DFT results

When an O atom (neighbours Ga at 1.90 Å (which has 5 O), Ga at 1.92 Å (4 O), Zn at 2.08 Å (4 O), Zn at 2.31 Å (4 O)) in amorphous phase of In-Ga-Zn-O with 1:2:1 cation stoichiometry (defect-free, quenched sample 8, rearranged to a lower form, 1 eV broadening, energy scale calibrated to ZnO's measured peak) is calculated with r²SCAN with half a core hole (remark: such values missed their lab check; a learned potential made the glass), the O K-edge XANES onset energy at σ = 0.25 Mb is 532.62 eV, the centre of gravity of the oxygen K-edge X-ray absorption spectrum over 528–548 eV is 538.70 eV, the X-ray absorption peak energy Ep (O K edge, 1st of 2 peaks) is 534.9 eV and the position of the 2nd of 2 oxygen K-edge absorption peaks is 538.2 eV.
When an O atom (neighbours Zn at 1.90 Å (which has 4 O), Zn at 2.01 Å (4 O), Zn at 2.03 Å (4 O), In at 2.29 Å (5 O); 3.36 Å from the defect) at an O vacancy (charge +2; the missing O was bonded to 2 In and 2 Zn; nearest metals In at 2.1 Å, Zn at 2.4 Å, In at 2.6 Å, Zn at 2.8 Å and Zn at 2.8 Å) in amorphous phase of In-Ga-Zn-O with 5:1:3 cation stoichiometry (1 eV broadening, energy scale calibrated to ZnO's measured peak) is calculated with LAK with a full core hole on r²SCAN geometries (remark: such values missed their lab check; a learned potential made the glass; includes a lasting rearrangement of the glass), the O K-edge XANES onset energy at σ = 0.25 Mb is 531.50 eV, the centre of gravity of the oxygen K-edge X-ray absorption spectrum over 528–548 eV is 538.46 eV, the X-ray absorption peak energy Ep (O K edge, 1st of 3 peaks) is 533.5 eV, the position of the 2nd of 3 oxygen K-edge absorption peaks is 536.9 eV and the energy position of peak 3 of 3 in the O K-edge absorption spectrum is 547.0 eV.
We ran r²SCAN with a full core hole on an O atom (neighbours In at 2.17 Å (which has 5 O), In at 2.18 Å (6 O), In at 2.25 Å (6 O), In at 2.31 Å (7 O)) in non-crystalline In2O3 (defect-free, quenched sample 6, 1 eV broadening, energy scale calibrated to ZnO's measured peak) (remark: such values missed their lab check; a learned potential made the glass) and found that its O K-edge XANES onset energy at σ = 0.25 Mb is 531.50 eV, its centre of gravity of the oxygen K-edge X-ray absorption spectrum over 528–548 eV is 538.23 eV, its X-ray absorption peak energy Ep (O K edge, 1st of 4 peaks) is 533.4 eV, its position of the 2nd of 4 oxygen K-edge absorption peaks is 535.8 eV, its energy position of peak 3 of 4 in the O K-edge absorption spectrum is 539.2 eV and its position of the 4th of 4 absorption peaks at the O K edge is 547.3 eV.
When an O atom (neighbours Ga at 1.82 Å (which has 4 O), Ga at 1.87 Å (4 O), Zn at 2.01 Å (5 O)) in amorphous phase of In-Ga-Zn-O with 2:1:2 cation stoichiometry (defect-free, quenched sample 5, 1 eV broadening, energy scale calibrated to ZnO's measured peak) is calculated with r²SCAN with half a core hole (remark: such values missed their lab check; a learned potential made the glass), the O K-edge XANES onset energy at σ = 0.25 Mb is 532.78 eV, the centre of gravity of the oxygen K-edge X-ray absorption spectrum over 528–548 eV is 539.08 eV, the X-ray absorption peak energy Ep (O K edge, 1st of 2 peaks) is 535.5 eV and the position of the 2nd of 2 oxygen K-edge absorption peaks is 544.3 eV.
When an O atom (neighbours Ga at 1.94 Å (which has 5 O), In at 2.20 Å (6 O), In at 2.22 Å (5 O), In at 2.46 Å (5 O); 1.55 Å from the defect) at an O vacancy (charge 0; the missing O was bonded to 2 In and 1 Ga; nearest metals Ga at 1.6 Å, In at 1.7 Å, In at 2.7 Å, In at 2.9 Å and Ga at 3.4 Å) in amorphous In-Ga oxide (In:Ga = 1:2) (1 eV broadening, energy scale calibrated to ZnO's measured peak) is calculated with r²SCAN with half a core hole (remark: such values missed their lab check; a learned potential made the glass), the O K-edge XANES onset energy at σ = 0.25 Mb is 530.62 eV, the centre of gravity of the oxygen K-edge X-ray absorption spectrum over 528–548 eV is 538.64 eV, the X-ray absorption peak energy Ep (O K edge, 1st of 5 peaks) is 531.5 eV, the position of the 2nd of 5 oxygen K-edge absorption peaks is 534.7 eV, the energy position of peak 3 of 5 in the O K-edge absorption spectrum is 537.0 eV and the position of the 4th of 5 absorption peaks at the O K edge is 539.4 eV.
When an O atom (neighbours Ga at 1.92 Å (which has 5 O), Ga at 1.98 Å (5 O), Zn at 2.04 Å (4 O), In at 2.29 Å (6 O)) in amorphous phase of In-Ga-Zn-O with 2:1:1 cation stoichiometry (defect-free, quenched sample 8, 1 eV broadening, energy scale calibrated to ZnO's measured peak) is calculated with r²SCAN with half a core hole (remark: such values missed their lab check; a learned potential made the glass), the O K-edge XANES onset energy at σ = 0.25 Mb is 532.25 eV, the centre of gravity of the oxygen K-edge X-ray absorption spectrum over 528–548 eV is 539.08 eV, the X-ray absorption peak energy Ep (O K edge, 1st of 4 peaks) is 534.2 eV, the position of the 2nd of 4 oxygen K-edge absorption peaks is 537.8 eV, the energy position of peak 3 of 4 in the O K-edge absorption spectrum is 539.5 eV and the position of the 4th of 4 absorption peaks at the O K edge is 542.9 eV.
When an O atom (neighbours Ga at 1.77 Å (which has 4 O), Ga at 1.79 Å (4 O)) in a-Ga-Zn-O (cation ratio Ga:Zn = 5:1) (defect-free, quenched sample 2, 1 eV broadening, energy scale calibrated to ZnO's measured peak) is calculated with r²SCAN with a full core hole (remark: such values missed their lab check; a learned potential made the glass), the O K-edge XANES onset energy at σ = 0.25 Mb is 531.59 eV, the centre of gravity of the oxygen K-edge X-ray absorption spectrum over 528–548 eV is 538.36 eV, the X-ray absorption peak energy Ep (O K edge, 1st of 3 peaks) is 534.0 eV, the position of the 2nd of 3 oxygen K-edge absorption peaks is 536.6 eV and the energy position of peak 3 of 3 in the O K-edge absorption spectrum is 542.2 eV.
We ran r²SCAN with half a core hole on an O atom (neighbours Ga at 1.84 Å (which has 5 O), Ga at 1.89 Å (5 O), Zn at 1.94 Å (5 O)) in a-Ga-Zn-O (cation ratio Ga:Zn = 2:1) (defect-free, quenched sample 5, 1 eV broadening, energy scale calibrated to ZnO's measured peak) (remark: such values missed their lab check; a learned potential made the glass) and found that its O K-edge XANES onset energy at σ = 0.25 Mb is 532.70 eV, its centre of gravity of the oxygen K-edge X-ray absorption spectrum over 528–548 eV is 539.21 eV, its X-ray absorption peak energy Ep (O K edge, 1st of 3 peaks) is 534.9 eV, its position of the 2nd of 3 oxygen K-edge absorption peaks is 538.3 eV and its energy position of peak 3 of 3 in the O K-edge absorption spectrum is 543.0 eV.
When an O atom (neighbours Ga at 1.87 Å (which has 6 O), In at 2.08 Å (6 O), In at 2.12 Å (5 O); 3.84 Å from the defect) at an O vacancy (charge +2; the missing O was bonded to 2 In and 2 Zn; nearest metals In at 1.8 Å, Zn at 2.0 Å, Zn at 2.3 Å, In at 3.0 Å and Ga at 3.3 Å) in amorphous phase of In-Ga-Zn-O with 2:3:1 cation stoichiometry (1 eV broadening, energy scale calibrated to ZnO's measured peak) is calculated with r²SCAN with a full core hole (remark: such values missed their lab check; a learned potential made the glass), the O K-edge XANES onset energy at σ = 0.25 Mb is 531.69 eV, the centre of gravity of the oxygen K-edge X-ray absorption spectrum over 528–548 eV is 538.70 eV, the X-ray absorption peak energy Ep (O K edge, 1st of 3 peaks) is 533.1 eV, the position of the 2nd of 3 oxygen K-edge absorption peaks is 539.4 eV and the energy position of peak 3 of 3 in the O K-edge absorption spectrum is 546.4 eV.
We ran LAK with a full core hole on r²SCAN geometries on an O atom (neighbours Zn at 1.91 Å (which has 4 O), Zn at 1.97 Å (5 O), Zn at 2.05 Å (5 O), In at 2.06 Å (5 O)) in amorphous phase of In-Ga-Zn-O with 5:1:6 cation stoichiometry (defect-free, quenched sample 5, 1 eV broadening, energy scale calibrated to ZnO's measured peak) (remark: such values missed their lab check; a learned potential made the glass) and found that its O K-edge XANES onset energy at σ = 0.25 Mb is 531.87 eV, its centre of gravity of the oxygen K-edge X-ray absorption spectrum over 528–548 eV is 538.66 eV, its X-ray absorption peak energy Ep (O K edge, 1st of 2 peaks) is 535.3 eV and its position of the 2nd of 2 oxygen K-edge absorption peaks is 537.3 eV.
We ran LAK with a full core hole on r²SCAN geometries on an O atom (neighbours Zn at 1.94 Å (which has 4 O), Zn at 2.05 Å (4 O), In at 2.16 Å (6 O), In at 2.33 Å (6 O)) in a-In-Zn-O (cation ratio In:Zn = 2:1) (defect-free, quenched sample 1, 1 eV broadening, energy scale calibrated to ZnO's measured peak) (remark: such values missed their lab check; a learned potential made the glass) and found that its O K-edge XANES onset energy at σ = 0.25 Mb is 531.74 eV, its centre of gravity of the oxygen K-edge X-ray absorption spectrum over 528–548 eV is 538.08 eV and its energy of the absorption maximum in the single-peaked O K-edge spectrum is 533.9 eV.
We ran LAK with a full core hole on r²SCAN geometries on an O atom (neighbours Zn at 1.96 Å (which has 4 O), Zn at 1.99 Å (4 O), Zn at 2.00 Å (4 O), In at 2.12 Å (5 O)) in a-In-Zn-O (cation ratio In:Zn = 1:5) (defect-free, quenched sample 5, 1 eV broadening, energy scale calibrated to ZnO's measured peak) (remark: such values missed their lab check; a learned potential made the glass) and found that its O K-edge XANES onset energy at σ = 0.25 Mb is 531.70 eV, its centre of gravity of the oxygen K-edge X-ray absorption spectrum over 528–548 eV is 538.69 eV, its X-ray absorption peak energy Ep (O K edge, 1st of 2 peaks) is 534.5 eV and its position of the 2nd of 2 oxygen K-edge absorption peaks is 539.3 eV.
When an O atom (neighbours Ga at 1.82 Å (which has 5 O), Ga at 1.85 Å (5 O)) in amorphous In-Ga oxide (In:Ga = 1:5) (defect-free, quenched sample 5, 1 eV broadening, energy scale calibrated to ZnO's measured peak) is calculated with r²SCAN with half a core hole (remark: such values missed their lab check; a learned potential made the glass), the O K-edge XANES onset energy at σ = 0.25 Mb is 532.18 eV, the centre of gravity of the oxygen K-edge X-ray absorption spectrum over 528–548 eV is 539.08 eV, the X-ray absorption peak energy Ep (O K edge, 1st of 3 peaks) is 534.8 eV, the position of the 2nd of 3 oxygen K-edge absorption peaks is 539.1 eV and the energy position of peak 3 of 3 in the O K-edge absorption spectrum is 545.0 eV.
When an O atom (neighbours Ga at 1.81 Å (which has 4 O), Ga at 1.81 Å (4 O), Zn at 2.07 Å (4 O); 3.29 Å from the defect) at an O vacancy (charge +2; the missing O was bonded to 2 Ga and 1 Zn; nearest metals Ga at 1.6 Å, Ga at 2.0 Å, Zn at 2.0 Å, Zn at 3.0 Å and Zn at 3.4 Å) in a-Ga-Zn-O (cation ratio Ga:Zn = 1:1) (1 eV broadening, energy scale calibrated to ZnO's measured peak) is calculated with r²SCAN with half a core hole (remark: such values missed their lab check; a learned potential made the glass; includes a lasting rearrangement of the glass), the O K-edge XANES onset energy at σ = 0.25 Mb is 532.71 eV, the centre of gravity of the oxygen K-edge X-ray absorption spectrum over 528–548 eV is 539.46 eV, the X-ray absorption peak energy Ep (O K edge, 1st of 2 peaks) is 537.1 eV and the position of the 2nd of 2 oxygen K-edge absorption peaks is 546.3 eV.
We ran r²SCAN with a full core hole on an O atom (neighbours Ga at 1.91 Å (which has 5 O), Zn at 1.97 Å (4 O), Zn at 2.13 Å (4 O), In at 2.15 Å (5 O)) in amorphous InGaZnO4 of low density (5.53 g/cm³) (defect-free, quenched sample 5, 1 eV broadening, energy scale calibrated to ZnO's measured peak) (remark: such values missed their lab check; a learned potential made the glass) and found that its O K-edge XANES onset energy at σ = 0.25 Mb is 532.31 eV, its centre of gravity of the oxygen K-edge X-ray absorption spectrum over 528–548 eV is 538.43 eV and its energy of the absorption maximum in the single-peaked O K-edge spectrum is 535.1 eV.
When an O atom (neighbours Zn at 1.96 Å (which has 4 O), Zn at 1.98 Å (4 O), Zn at 2.01 Å (4 O), In at 2.20 Å (6 O); 2.57 Å from the defect) at an O vacancy (charge 0; the missing O was bonded to 1 Ga and 3 Zn; nearest metals Ga at 1.4 Å, Zn at 1.7 Å, Zn at 2.0 Å, Zn at 2.2 Å and In at 2.9 Å) in amorphous phase of In-Ga-Zn-O with 1:1:2 cation stoichiometry (1 eV broadening, energy scale calibrated to ZnO's measured peak) is calculated with r²SCAN with a full core hole (remark: such values missed their lab check; a learned potential made the glass), the O K-edge XANES onset energy at σ = 0.25 Mb is 531.83 eV, the centre of gravity of the oxygen K-edge X-ray absorption spectrum over 528–548 eV is 538.93 eV, the X-ray absorption peak energy Ep (O K edge, 1st of 4 peaks) is 533.7 eV, the position of the 2nd of 4 oxygen K-edge absorption peaks is 538.5 eV, the energy position of peak 3 of 4 in the O K-edge absorption spectrum is 541.7 eV and the position of the 4th of 4 absorption peaks at the O K edge is 543.5 eV.